compound  space group  case  theory  remark  result  measured
Al6As4BiSb  C222  -  PBEsol  doubtful  total (electronic + ionic) dielectric constant 13.3  -
Ge2Y2Te5  P-3m1  neutral Y(i) defect, 36-atom cell  LDA  doubtful  total magnetization of the cell 0.000 μB; largest single-site spin moment (m_max) 0.000 μB  -
TaNbAsP  Imm2  (010) surface, 6.8 Å film  PET-OMat-S (machine-learned potential)  -  surface energy 2.32 J m-2  -
In3PAs2  P3m1  (11-20) surface plane, 4.2 Å film  PBEsol  -  conduction band minimum below the vacuum level 3.62 eV  -
Si6C5Ge  Cm  S substituting for C (site 3 of 5), 1 in 15  PBE+D3  -  near-Fermi-level density of states (DOS, window half-width ≈ 0.4 eV) 0.147 states/eV per atom  -
zinc-blende BeS  F-43m  (110) surface, 15.5 Å film  PBE  -  ionisation energy 6.47 eV  -
galena (PbS)  Fm-3m  (001) surface plane, 17.7 Å film  HSE06  -  conduction band minimum below the vacuum level 3.23 eV  PbS (Fm-3m): electron affinity 4.6 eV (300 K)
Ti2CS  P63/mmc  (11-20) surface plane, 7.9 Å film  LDA  -  near-Fermi-level density of states (DOS, window half-width ≈ 0.2 eV) 0.496 states/eV per atom  -